DFT results

W4Mo [Fmmm], (010) surface, 4.5 Å film
functional: EAM (force field)
surface energy: 2.48 J/m²

Heusler Ni2MnIn, (110)-oriented surface, film 8.6 angstroms in thickness
functional: PW91
density of states within about 0.2 eV of the Fermi level: 0.661 states/eV per atom
spin polarisation near the Fermi level: -24.25 %
largest spin moment on one atom: 3.743 μB

ZrTiP2Cl2 [Pm], sheet, 1 layer
functional: LDA
computed band gap: 1.64 eV

KCaCO3F [P-6m2], neutral O vacancy, 28-atom cell, from the pure elements
functional: r2SCAN
defect formation energy: 4.76 eV

Pd2InSb [P4/mmm]
functional: rSCAN
density of states within about 0.4 eV of the Fermi level: 0.368 states/eV per atom

CsCNS, (100) film, ≈8-Å-thick layer
functional: PBE+D3(BJ)
computed band gap: 4.03 eV

rock-salt YN [Fm-3m], neutral Y vacancy, 32-atom cell
functional: LDA
largest spin moment on one atom: 0.086 μB

Zr2TiC3 [Immm]
functional: PET-OMat-S (machine-learned potential)
volume: 12.2 Å³ per atom

PtS2 [P-3m1]
functional: r2SCAN+rVV10
remark: doubtful: it relaxed to a cell whose proportions differ from the given one's by over 8%
mean electron mass: 0.34 electron masses

vacancy-ordered double perovskite Cs2PtBr6, (110)-oriented surface, film 11.3 angstroms in thickness
functional: BLYP
electron affinity: 4.75 eV

SnCdSSe [R3m], sheet, 1 ML
functional: LDA
remark: doubtful
ionization potential: 5.78 eV

FeSbO4 [Cmmm], Cl_O center (next to 1 Fe and 2 Sb), 1 in every 16 substituted
functional: r2SCAN+rVV10
remark: doubtful
net spin moment of the cell: 0.069 μB
largest spin moment on one atom: 3.882 μB

La2AlGaO6 [C2/m]
functional: r2SCAN+D3(BJ)
computed band gap: 4.39 eV

orthorhombic ZnSiN2 [Pna2_1]
functional: PET-OMAD-S (machine-learned potential)
energy of formation: -0.93 eV per atom

TiO2 [Pnma], (001)-oriented surface, film 18.0 angstroms in thickness
functional: PBE
computed band gap: 2.69 eV
experimental value: bulk TiO2 (phase not stated): band gap = 3.2 eV (pure)

ferruccite (NaBF4) [Cmcm], (001) surface, 6.9 Å film
functional: r2SCAN
ionization potential: 9.77 eV

TaW5 [P2/m]
functional: optB88-vdW
density of states within about 0.2 eV of the Fermi level: 0.373 states/eV per atom

Ti2CN [P4/mmm], V_Ti⁰ center (next to 4 C and 2 N), 32-atom host supercell, chemical potentials taken from the elemental phases
functional: PBEsol
defect formation energy: 6.84 eV

NaAgLi2S2 [P-4m2]
functional: HSE06
computed band gap: 2.68 eV

Ti2SiGe3 [C2], (100)-oriented surface, film 6.5 angstroms in thickness
functional: PW91
work function: 4.29 eV

Ge2MnTe4 [R3m], sheet, 2 monolayers
functional: rev-vdW-DF2
net moment: 0.44 μB per atom

YScSi2O7 [C2]
functional: PBEsol
computed widest gap near the Fermi level: 4.581 eV
computed gap between filled and empty levels: 4.581 eV

RbSn4P3O12 [F-43c]
functional: PBE
hole mass (harmonic mean over directions): 2.320 m_e

CuPt-ordered InGaP2 [R3m]
functional: MACE-MPA-0 (machine-learned potential)
volume: 23.9 Å³ per atom